DFT results

1. SrPt3ZnB (space group P6/mmm): r2SCAN imaginary part of the interband dielectric function at 0.5 eV 33, imaginary part of the interband dielectric function at 0.75 eV 34, imaginary part of the interband dielectric function at 1 eV 36, imaginary part of the interband dielectric function at 1.25 eV 28, imaginary part of the interband dielectric function at 1.5 eV 19, imaginary part of the interband dielectric function at 2 eV 16